compound  space group  case  theory  remark  result
amorphous InGaZnO4 with a surface OH density of 6.9 nm⁻²  -  gain peak (mostly the O-H stretch of OH bonded to Ga and Mo) in the infrared difference spectrum (after less before, reacting groups only, field normal to the surface, 20 cm-1 line width) of the step O-H* + MoO2Cl2 → O-MoO2Cl* + HCl, 1.2 nm² surface cell  r2SCAN+rVV10  such values missed their lab check in r2SCAN+rVV10; one small patch, and a learned potential made the glass; the product may have lower forms  harmonic vibrational frequency 3788 1/cm
beta-N4Si3  P6_3/m  magnesium–hydrogen defect pair (Mg_Si–H_i), ground-state configuration in each charge state  DD-r2SCAN  the pair may not be bound; not checked against measurements  ε(-/3-) − Ev 5.29 eV; pressure coefficient of ε(-1/-3) − EV 11 meV/GPa; pressure dependence of the (-1/-3) level depth below EC, d(EC − ET)/dP 3 meV/GPa
a-GaZnO (Ga:Zn = 1:5)  -  O atom (bonded to 1 Ga and 3 Zn; 2.88 Å from the defect) at an O vacancy holding two H (charge 0; as two H on metals; the missing O was bonded to 1 Ga and 3 Zn; nearest metals Ga at 1.8 Å, Zn at 2.0 Å, Zn at 2.7 Å, Zn at 2.8 Å and Zn at 3.1 Å)  DFT (r2SCAN)  not checked against measurements; a learned potential made the glass; with the core hole its sign may differ  O 1s BE shift (initial state only) vs. mean O BE of the defect-free film 0.54 eV; defect-induced initial-state shift in the O 1s binding energy of the same atom 0.06 eV
arsenic dangling bond with two Ga neighbours and one Al neighbour plus an added F atom, near an Al2O3/GaAs(001) (As-terminated) interface  -  bottom As-terminated (001) GaAs/Al2O3 interface #2, site 1.0 Å into GaAs  DFT (r2SCAN)  one site in one model; the site was built around H, so may be tight; a lower structure may be missing; the passivant doesn't stay bonded at the defect; the defect moves or rebonds away from this site; not checked against measurements  energy gained by moving F from an interstitial site 8.9 Å into GaAs to the bound site, EF at the conduction-band edge of GaAs 1.98 eV
bulk crystalline TiO2  P42/mnm  etch reaction TiO2(s) + 4 Htfac(g) → Ti(tfac)4(g) + 2 H2O(g) (tfac = trifluoroacetylacetonate)  HSE06-D3(BJ)//r2SCAN+rVV10  only r2SCAN+rVV10 has a lab check's verdict  overall reaction energy per atom removed 0.91 eV
a-In-Zn-O (In:Zn = 1:2) containing an H_i defect  -  156-atom cell, configuration 6  r2SCAN + transition-state theory  a learned potential made the glass; the activation energy is too high, to judge by measurements  defect diffusivity at 100 °C in charge state +1, as log10(D in cm²/s) -15.6; defect diffusivity at 200 °C in charge state +1, as log10(D in cm²/s) -12.5; defect diffusivity at 300 °C in charge state +1, as log10(D in cm²/s) -10.4; defect diffusivity at 400 °C in charge state +1, as log10(D in cm²/s) -8.9
2-atom Nb cluster on the bare GaN(10-10) surface  -  lowest-energy isomer identified, without surface reaction  HSE06+D3(BJ)//r2SCAN+rVV10  the same calculation in r2SCAN+rVV10 missed its lab check; the intact adatom is only metastable; rests on an intact structure that is metastable against reacting with the surface  Eb/n relative to isolated adatoms (positive = attractive) 0.09 eV; ΔE for detaching one adatom to infinite separation on the surface 0.18 eV
bilayer of GaSe-type In2SSe (S-In-In-Se from the bottom) sliding from AbbA BaaB to AbbA CbbC stacking  -  registry given bottom first, anions in caps  optB86b-vdW  not checked against measurements  a (constrained to the monolayer lattice constant aML) 3.945 Å; electrostatic potential step change (top − bottom, in vacuum) 11.3 mV; 2D switchable OOP polarization (half the absolute change in dipole moment per area) 0.050 pC/m